## one Na atom on free-standing monolayer 1H-WSe2 with two neighbouring empty Se columns, where it lands
r2SCAN+rVV10 results
shortest Na–Se interatomic distance: 3.22 angstrom